First-principles data

* Bi$_5$InHg$_2$ in Cm, (1 1 $\bar{2}$)-oriented surface: RPBE (remark: perhaps lowered by a distortion) surface energy per unit area 0.05 J m-2
* InNb3O9 in P21: r²SCAN+rVV10 bulk modulus B$_0$ 120 GPa
* SnGe4Te4Se in R3m, Sb on Se's site: the study of a defect (r²SCAN, against HSE06's band edges) E$_f$(defect) at E$_F$ = (E$_V$ + E$_C$)/2 for the most favorable chemical potentials 0.51 eV
* Zn2TaN3 in Cmc21: r²SCAN+rVV10, averaged at 300 K average hole effective mass 1.76 m_0
* Cu2HgGeSeS3 in Cm, Cr on Cu's site: the study of a defect (r²SCAN, against HSE06's band edges) E$_f$(defect) at E$_F$ = (E$_V$ + E$_C$)/2 for the most favorable chemical potentials 1.32 eV
* Mo$_2$VTi in Fm$\bar{3}$m: r2SCAN atomic volume 14.9 A^3/atom
* thiourea (CH$_4$N$_2$S) in Pnma: r²SCAN+rVV10 (remark: no self-trapped carrier was found) STH binding energy 0.00 eV
* Ba(BrO3)2·H2O in C2/c, (20-1) surface: band alignment in G0W0 (on r²SCAN's bands) (remark: about 0.3 eV less on a face of like energy) G0W0 ionization potential of the most stable surface 9.27 eV, G0W0 electron affinity of the most stable surface 1.69 eV
* Sc6RuTe2 in Amm2, no spin: r2SCAN density 5.21 g/cm3, E$_{coh}$ 4.68 eV atom⁻¹, density of states at the Fermi energy 0.946 per eV per atom
* Ta2NiS5 in Cmcm: r²SCAN+rVV10 ΔH$_f$ -1.06 eV atom⁻¹
* Sc$_3$Se$_2$S$_2$ in C2/m, (0 0 1)-oriented surface: r2SCAN (remark: on (001), next to Sc and Se) r²SCAN barrier height ΔE‡ for dissociating adsorbed H$_2$ 1.72 eV, energy barrier for dissociating gaseous H$_2$ on the surface (r²SCAN) 1.523 eV, r2SCAN final-state (FS) energy of H$_2$ split into neighbouring adsorbates 0.74 eV, transition-state (TS) energy for H$_2$ splitting at the r2SCAN level 1.52 eV
* HfZn2Al in P4/mmm, (112) surface: r2SCAN workfunction 4.12 eV
* IrCa$_3$O$_6$ in R$\bar{3}$, (01$\bar{1}$2)-oriented surface: RPBE H adsorption energy (RPBE) -1.18 eV
* RuTc in P$\bar{6}$m2, (0001)-oriented surface: RPA, on RPBE's structures adsorption energy of CO in the random phase approximation -1.37 eV
* Li2PbGeS4 in I-42m, (110) surface: r²SCAN+rVV10 surface energy per unit area 0.58 J m-2
* TiSrSi$_2$O$_7$ in Cmcm: r²SCAN+rVV10 ΔH$_f$ -3.27 eV atom⁻¹
* Al$_3$Sr$_3$N$_5$ in P$\bar{1}$: evGW0 calculated bandgap energy 3.92 eV
* Be$_2$Ru in P6$_3$/mmc, (0001)-oriented surface: r2SCAN surface energy per unit area 2.44 J m-2
* Ti8Al4CN3 in P-3m1, neutral N vacancy: r2SCAN total magnetic moment change ΔM upon vacancy formation 0.00 Bohr magnetons
* GeSeS in P2$_1$/c, Cl$_{S}$: the study of a defect in HSE06 (with r²SCAN+rVV10's lattice and size correction) donor level below the CBM (HSE06) 0.93 eV, HSE06 defect acceptor level above the VBM 2.01 eV, HSE06 ionization energy of the deepest defect level, measured from the nearer band edge 0.93 eV
* ordered LiBr$_{0.5}$Cl$_{0.5}$ in R$\bar{3}$m: r2SCAN bulk modulus B$_0$ 31 GPa
* Y$_2$SrSe$_4$ in Pnma: r2SCAN density 4.94 g/cm3, energy relative to the most stable decomposition products -24 meV/atom, E$_{coh}$ 5.15 eV atom⁻¹ [expt.: density = 5 g/cm³ (CaFe2O4 type, X-ray density)]
* Sn$_2$K$_2$Se$_5$ in C2/c: r2SCAN atomic volume 30.7 A^3/atom
* SrNi2Cd in Pmma: r2SCAN density 6.71 g/cm3, energy relative to the most stable decomposition products 60 meV/atom, E$_{coh}$ 3.15 eV atom⁻¹, density of states at the Fermi energy 0.66 per eV per atom